DFT results

We ran r2SCAN meta-GGA on Ba2Al9 (No. 167) and found that its average volume per atom is 23.4 Å^3/atom.

When Lu4Ni3Si3I (No. 187) is calculated with r2SCAN meta-GGA, the calculated band-gap energy is 0.00 eV.

We ran a learned potential, harmonic, on a structure that the potential relaxed and DFT didn't on Sr6Mg2Cd12SnAs14 (P-3) (element: Sn) and found that its lowest Γ-point optical phonon frequency from a machine-learned potential (negative if imaginary) is 46 cm⁻¹, its ω_max(Γ) (MLIP, no LO-TO splitting) is 262 cm⁻¹, its lowest cell-doubling zone-boundary phonon frequency (MLIP, imaginary modes shown as negative) is 29 cm⁻¹, its MLIP minimum phonon frequency ω_min (negative if imaginary, otherwise 0) is 0 cm⁻¹, its highest phonon frequency from a machine-learned interatomic potential is 266 cm⁻¹ and its ⟨ω_ph⟩ (ML potential) is 128 cm⁻¹.

We ran r2SCAN meta-GGA on NaSr2(SO4)2(OH) (No. 152) and found that its average volume per atom is 13.0 Å^3/atom.

We ran r2SCAN meta-GGA on ZrSn3O8 (P21212) and found that its bulk modulus B is 194 GPa.

When Pd4BeI (I4/mmm) is calculated with r2SCAN meta-GGA, the E_f is -0.25 eV atom⁻¹.

We ran r2SCAN+rVV10 on CrTa2Re2O15 (C2) and found that its ρ is 6.04 g/cm^3, its signed distance to the hull of all other phases (positive above) is 40 meV per atom and its energy of cohesion is 6.10 eV atom⁻¹.

When TaVO4 (No. 18) is calculated with HSE06 hybrid DFT, the calculated minimum direct band gap is 2.16 eV and the calculated band gap with SOC is 2.16 eV.

We ran r2SCAN+rVV10 on Cd2Zn2PSe2Br (No. 7) and found that its ρ is 5.07 g/cm^3, its signed distance to the hull of all other phases (positive above) is 32 meV per atom and its energy of cohesion is 2.69 eV atom⁻¹.

We ran r2SCAN+rVV10 on LiNiSb (F-43m) and found that its shear modulus G is 35 GPa and its Young's modulus E is 91 GPa.

We ran r2SCAN meta-GGA on SrTeO3 (No. 14) and found that its electronic dielectric permittivity ε_el (r2SCAN meta-GGA) is 3.45.

We ran r2SCAN meta-GGA on LiCuAlBS4 (No. 7) and found that its electron density-of-states effective mass is 1.48 m_0, its valence-band DOS effective mass is 5.25 m_0, its smallest splitting between the lowest and next conduction bands near the conduction band minimum is 0.46 eV, its smallest principal value of the conduction-band effective mass tensor is 0.62 m_0, its heaviest principal electron mass is 4.46 m_0 and its absolute CBM offset between spin channels is 0.00 eV.

When BiFeO4 (No. 26) is calculated with r2SCAN+U, the average volume per atom is 13.2 Å^3/atom.

When ZrO2 (No. 148) is calculated with r2SCAN meta-GGA, the ρ is 5.37 g/cm^3, the signed distance to the hull of all other phases (positive above) is 126 meV per atom and the energy of cohesion is 7.41 eV atom⁻¹. In the lab, ZrO2 (monoclinic, P21/c) shows a cohesive energy of 7.63 eV per atom (atomization enthalpy at 298 K, thermochemical cycle). In the lab, ZrO2 (phase not stated) shows a density of 5.7 g/cm³ (298 K).

We ran r2SCAN+U+rVV10 on the (0001) surface plane of TlFe(CO3)(SeO3) (No. 159) and found that its surface energy is 0.37 J/m^2.

When the (31-5) surface plane of Ca10As2S7 (No. 12) is calculated with r2SCAN meta-GGA, the ionisation energy is 3.30 eV.